Simulation summary

Pb1 S2 Zn1 (P-4m2) | GW (G₀W₀@PBE) | calculated smallest direct gap: 2.136 eV
Si1 Sn1 (P-6m2) | DFT (r2SCAN) | calculated smallest direct gap: 0.393 eV
HfSiC2 (R3m), +2.4% biaxial strain in the (0001) plane, other dimensions held | SCAN | calculated smallest direct gap: 1.667 eV
Ge5 Si1 (P3m1), biaxially strained by +1.5% in the (11-20) plane | PBE0 | calculated smallest direct gap: 1.489 eV
tetragonal BaO2 (I4/mmm), +4.5% shear strain between [110] and [001] | TASK | calculated smallest direct gap: 3.847 eV
antifluorite Na2S | GW (G₀W₀@PBE) | calculated smallest direct gap: 4.226 eV
T2-MgAl2C2 (P-3m1) | GW (G₀W₀@PBE) | calculated smallest direct gap: 3.756 eV
fluorite-type BaF2, at p = 2.5 GPa | LAK | calculated smallest direct gap: 7.230 eV [experiment: BaF2 (fluorite, Fm-3m) at ambient pressure: smallest direct gap 11.0 eV (single crystal, Γ15-Γ1 interband transition, above exciton peak, reflection spectra)]